Calculated properties

formula, space group, functional, calculated bandgap energy [eV]
NaYAs2O7, C2, WC, 3.3